DFT results

Within r²SCAN+rVV10, AcTeF (space group P-6m2) is found to have a CBM effective mass of 0.32 mₑ.
Within r²SCAN+rVV10, C4H10N4O2 (space group P21/c) is found to have a CBM effective mass of 3.50 mₑ.
K3Sr2TcO6 (space group C2/m) was studied in r²SCAN, where its CBM effective mass equals 47.00 mₑ.
Fe6OF11 (space group Amm2) was studied in r²SCAN+U, where its CBM effective mass equals 17.00 mₑ.